## AuTeI in P2_1/c
vdW-DF-cx results
formation energy: -0.03 eV per atom

## MnF3 in P3_121
r²SCAN+U results
computed bandgap: 0.10 eV

## SnAgTe2 in I4_1/amd
r²SCAN results
formation energy: -0.17 eV per atom

## Be2Ti5B4 in P-4m2
r²SCAN results
mean atomic volume: 10.8 Å³ per atom

## WCoCl5 in C222_1
r²SCAN+U+rVV10 results
computed minimum direct band gap: 2.65 eV

## MgSnF6 in R-3
r²SCAN+rVV10, under hydrostatic pressure results
bulk modulus under hydrostatic pressure: 26 GPa

## Fe2MnS4 in C2
r²SCAN results
D_calc: 3.10 g/cm3
E_hull (compound itself excluded from the hull): 94 meV/atom
cohesive energy E_c: 4.10 eV per atom

## HgCsI3 in P4/mbm
HSE results
computed bandgap: 0.67 eV